DFT results

Q: What does GGA-PBEsol give for tetragonal Fe5PdPt4 (110) [P4/mmm] (5.7-Å-thick slab)?
A: The mean nearest-neighbor separation is 2.611 Å, the z_max − z_min of the slab's atomic positions is 3.779 Å and the minimum interatomic distance is 2.563 Å.

Task: estimate the rev-vdW-DF2 result for tetragonal Al4Ir5Zn (110) [P4/mmm] (8.4-Å-thick slab).
Answer: work function 5.35 eV

Task: estimate the DFT-LDA result for monoclinic Ge4VW (110) [C2/m] (12.2-Å-thick slab) (remark: doubtful: it includes the strain energy of another functional's geometry).
Answer: surface energy γ 1.94 J/m^2

Task: estimate the r²SCAN result for a sheet of PbTe2Zn.
Answer: lattice parameter a 4.344 Å and thickness between the outermost atoms 5.176 Å

Q: What does r²SCAN give for monoclinic As2Bi2CaO12Pb [C2]?
A: The average electron effective mass is 0.72 mₑ.

Q: What does HSE give for neutral V_{Te} (site 5 of 8) in monoclinic BiSb3Sn2Te8 [Cm] (42 atoms/cell)?
A: The computed HOMO-LUMO energy gap ΔEHL is 0.123 eV.

Task: estimate the HSE result for a (110) film of AgMgZr (thickness ≈ 12 Å, indices referred to the ordered cell, Cu substituted for the outermost Ag).
Answer: average DOS within approximately ±0.2 eV of the Fermi level 0.430 states/eV per atom, spin polarisation in the vicinity of the Fermi level -17.44 % and maximum site-projected spin moment 0.479 Bohr magnetons

Task: estimate the GGA-PBEsol result for rhombohedral Bi2Mg3 [R-3c] (remark: without LO-TO splitting).
Answer: highest Γ-point phonon frequency 253 cm-1

Task: estimate the GGA-PBEsol result for a (10-10) film of FeHf2Mn3 (thickness ≈ 12 Å, indices referred to the ordered cell, Co substituted for the outermost Mn).
Answer: mean nearest-neighbor separation 2.497 Å, thickness between the outermost atoms 11.06 Å and nearest-neighbour distance from a substitution site to the rest of the slab 2.330 Å

Task: estimate the HSEsol result for trigonal PdSiZr [P31m].
Answer: average DOS within approximately ±0.4 eV of the Fermi level 0.342 states/eV per atom

Q: What does rVV10 give for a sheet of rhombohedral As2STe2 [R-3m] (1-layer)?
A: The average electron effective mass is 0.09 mₑ.

Q: What does PBEsol+SOC give for cubic MnRhSb (110) [F-43m] (4.2-Å-thick slab)?
A: The magnetic moment per atom is 1.36 Bohr magnetons per atom.